At the PBEsol+DMFT level, Fe5Al3 intermetallic (space group Cmmm, no. 65) (+0.75% uniaxial strain along [001]) shows a computed band gap of 0.0 eV. At the PET-OMAD-S (machine-learned potential) level, SrRh6Sn3Bi intermetallic (space group P-6m2, no. 187) shows an elastic constant C44 of 60.67 GPa, a Poisson's ratio (Hill average) of 0.346, a longitudinal speed of sound in a polycrystal of 4.482 km/s, a transverse speed of sound in a polycrystal of 2.176 km/s and an elastic Debye temperature of 275.2 K. According to HSE06, Nb3Ru4In (space group R-3m) has a volume of 16 Å³ per atom. At the rev-vdW-DF2 level, ZnAl2GeO6 (space group P-3m1) shows an energy of formation of -2.3 eV per atom.